DFT results

- LiHg3 (space group P63/mmc, No. 194): r2SCAN electrons per atom (filled shells, Hg 5d) 10, band centre from the Fermi level (filled shells, Hg 5d) -7.49 eV
- ZrCuSiAs-type LaZnAsO: r2SCAN electrons per atom (filled shells, As 4s) 1.7, band centre from the valence band top (filled shells, As 4s) -10.71 eV, electrons per atom (filled shells, As 4p) 4.4, band centre from the valence band top (filled shells, As 4p) -2.53 eV, electrons per atom (filled shells, O 2p) 4.7, band centre from the valence band top (filled shells, O 2p) -3.75 eV
- Ra2Cu2PuS5 (space group C2/m): r²SCAN+rVV10 electrons per atom (filled shells, Cu 3d) 9.7, band centre from the valence band top (filled shells, Cu 3d) -2.16 eV, electrons per atom (filled shells, Pu 6d) 2.5, electrons per atom (filled shells, Pu 5f) 5.1, band centre from the valence band top (filled shells, Pu 5f) -1.64 eV, electrons per atom (filled shells, S 3p) 5.0
- C13H11N7O3 (space group P2/c, No. 13): r²SCAN+rVV10 electrons per atom (filled shells, C 2p) 2.5, band centre from the valence band top (filled shells, C 2p) -5.13 eV, electrons per atom (filled shells, H 1s) 0.6, band centre from the valence band top (filled shells, H 1s) -6.16 eV, electrons per atom (filled shells, O 2p) 4.7, band centre from the valence band top (filled shells, O 2p) -2.87 eV